First-principles data

r²SCAN with spin–orbit coupling predicts that La2Si2O7 [P1] has a spin-splitting energy ΔE (VB) of 5 meV, a linear spin-splitting coefficient for holes of 0.06 eV Å and a conduction-band spin splitting Δc of 5 meV.
r²SCAN with spin–orbit coupling predicts that C7H10O6 [P21] has a spin-splitting energy ΔE (VB) of 0.00 meV and a conduction-band spin splitting Δc of 0.00 meV.
r²SCAN with spin–orbit coupling gives Bi2S3 [R-3m] a spin-splitting energy ΔE (VB) of 0.00 meV, a linear spin-splitting coefficient for holes of 0.00 eV Å, a conduction-band spin splitting Δc of 0.00 meV and a spin-splitting strength α in the conduction band of 0.00 eV Å.
r²SCAN with spin–orbit coupling predicts that Cl3InRbTl [C2/m] has a spin-splitting energy ΔE (VB) of 0.00 meV, a linear spin-splitting coefficient for holes of 0.00 eV Å, a conduction-band spin splitting Δc of 0.00 meV and a spin-splitting strength α in the conduction band of 0.00 eV Å.